First-principles data

LAK on r2SCAN geometries run on In-Ga-Zn oxide (amorphous, 1:1:2 metal atomic ratio), O atom (bonded to 1 Ga and 2 Zn; 3.65 Å from the defect) at an O vacancy holding two H (charge +2; as one H on metal and a hydroxyl; the missing O was bonded to 1 Ga and 2 Zn; nearest metals Ga at 1.9 Å, Zn at 2.0 Å, Zn at 2.5 Å, Ga at 3.3 Å and Zn at 3.4 Å) (remark: such values missed their lab check; a learned potential made the glass) finished: C_Q(¹⁷O) = -3.13 MHz
LAK on r2SCAN geometries run on non-crystalline In-Zn oxide of metal composition In:Zn = 2:1, O atom (bonded to 3 In at 2.02 to 2.07 Å), non-defective cell, melt-quench realization 6 (remark: such values missed their lab check; a learned potential made the glass) finished: C_Q(¹⁷O) = 4.54 MHz
LAK on r2SCAN geometries run on In-Ga-Zn oxide (amorphous, 1:3:6 metal atomic ratio), O atom (bonded to 1 In, 1 Ga and 2 Zn; to 1 In, 2 Ga and 1 Zn without the defect; 1.65 Å from the defect) at an O vacancy (charge +2; the missing O was bonded to 1 Ga and 3 Zn; nearest metals Zn at 2.0 Å, Zn at 2.0 Å, Ga at 2.2 Å, Zn at 2.8 Å and Ga at 3.0 Å) (remark: such values missed their lab check; a learned potential made the glass; includes a lasting rearrangement of the glass) finished: C_Q(¹⁷O) = 3.77 MHz
HSE06 on r2SCAN geometries run on In-Ga-Zn oxide (amorphous, 4:1:1 metal atomic ratio), O atom (bonded to 1 In and 2 Ga; 3.75 Å from the defect) at interstitial H (charge -1; as H on metal; nearest metals Ga at 1.6 Å, Zn at 1.8 Å, In at 2.5 Å, Zn at 2.7 Å and Ga at 3.1 Å) (remark: such values missed their lab check; a learned potential made the glass; usually not the lowest form at this charge; includes a lasting rearrangement of the glass) finished: C_Q(¹⁷O) = 6.03 MHz
LAK on r2SCAN geometries run on amorphous In-Ga-Zn oxide (In:Ga:Zn = 3:2:1), O atom (bonded to 2 In, 1 Ga and 1 Zn; 3.89 Å from the defect) at interstitial H (charge -1; as a hydroxyl; nearest metals Ga at 2.3 Å, Ga at 2.5 Å, In at 2.6 Å, In at 3.1 Å and In at 3.2 Å) (remark: such values missed their lab check; a learned potential made the glass; metals trap two of the electrons, and in HSE06 such forms are almost never as stable as charge +1; includes a lasting rearrangement of the glass) finished: C_Q(¹⁷O) = -3.24 MHz
LAK on r2SCAN geometries run on In-Ga-Zn oxide (amorphous, 2:3:1 metal atomic ratio), O atom (bonded to 3 Ga and 1 Zn; to 1 In and 3 Ga without the defect; 2.65 Å from the defect) at interstitial H (charge -1; as H on metal; nearest metals Ga at 1.6 Å, In at 1.9 Å, Ga at 2.9 Å, In at 3.3 Å and Ga at 3.4 Å) (remark: such values missed their lab check; a learned potential made the glass; usually not the lowest form at this charge; includes a lasting rearrangement of the glass; the sign means little, as η is near 1) finished: C_Q(¹⁷O) = 2.64 MHz
HSE06 on r2SCAN geometries run on amorphous In-Zn oxide (In:Zn = 1:2), O atom (bonded to 1 In and 3 Zn; 3.18 Å from the defect) at an O vacancy (charge +2; the missing O was bonded to 2 In and 1 Zn; nearest metals In at 2.1 Å, Zn at 2.2 Å, In at 2.3 Å, Zn at 2.6 Å and Zn at 3.2 Å) (remark: such values missed their lab check; a learned potential made the glass) finished: C_Q(¹⁷O) = 2.30 MHz
HSE06 on r2SCAN geometries run on In-Ga-Zn oxide (amorphous, 2:1:3 metal atomic ratio), O atom (bonded to 3 In and 1 Ga; 3.55 Å from the defect) at interstitial H (charge +1; as a hydroxyl; nearest metals In at 2.5 Å, Zn at 2.6 Å, In at 2.6 Å, Zn at 2.7 Å and Zn at 2.8 Å) (remark: such values missed their lab check; a learned potential made the glass) finished: C_Q(¹⁷O) = 2.76 MHz
HSE06 on r2SCAN geometries run on amorphous Ga2O3, O atom (bonded to 3 Ga; 3.29 Å from the defect) at an O vacancy (charge +2; the missing O was bonded to 3 Ga; nearest metals Ga at 1.6 Å, Ga at 2.1 Å, Ga at 2.2 Å, Ga at 3.1 Å and Ga at 3.3 Å) (remark: such values missed their lab check; a learned potential made the glass; includes a lasting rearrangement of the glass) finished: C_Q(¹⁷O) = 3.75 MHz
r2SCAN with semicore states run on In-Ga-Zn oxide (amorphous, 5:1:6 metal atomic ratio), O atom (bonded to 1 In, 1 Ga and 2 Zn at 1.88 to 2.17 Å), non-defective cell, melt-quench realization 5 (remark: such values missed their lab check; a learned potential made the glass) finished: C_Q(¹⁷O) = -1.74 MHz
r²SCAN run on amorphous In-Ga-Zn oxide (In:Ga:Zn = 10:1:1), O atom (bonded to 2 In and 1 Ga; 2.91 Å from the defect) at an O vacancy holding one H (charge -1; as H on metal; the missing O was bonded to 3 In; nearest metals In at 1.8 Å, In at 2.2 Å, In at 2.2 Å, In at 2.9 Å and In at 3.6 Å) (remark: such values missed their lab check; a learned potential made the glass; it may ionize in a larger cell; metals trap two of the electrons, and in HSE06 such forms are almost never as stable as charge +1) finished: C_Q(¹⁷O) = 4.18 MHz, asymmetry parameter of the nuclear quadrupole interaction = 0.28
HSE06 on r2SCAN geometries run on amorphous Ga-Zn oxide (Ga:Zn = 1:1), O atom (bonded to 1 Ga and 2 Zn; 3.65 Å from the defect) at interstitial H (charge -1; as a hydroxyl; nearest metals Zn at 2.5 Å, Ga at 2.6 Å, Ga at 2.6 Å, Zn at 2.7 Å and Zn at 2.9 Å) (remark: such values missed their lab check; a learned potential made the glass; metals trap two of the electrons) finished: C_Q(¹⁷O) = 5.45 MHz